First-principles data

crystal  space group  theory  result  experiment
Heusler AlHfNi2  Fm-3m  r2SCAN0  total magnetic moment per atom 0.00 μB per atom  -
CsCl-type zirconium cobalt  -  r2SCAN  total magnetic moment per atom 0.48 μB per atom  -
trinickel boride (Ni3B)  Pnma  PBE+D3  E_f -0.28 eV per atom  formation enthalpy -88.9 kJ/mol, or -0.23 eV/atom (orthorhombic, 298 K)
Hg3Tl2Te4  C2/c  LAK  unit-cell edge length a 13.658 Å; cell length b 7.509 Å; c 15.221 Å; interaxial angle β 117.09 deg  -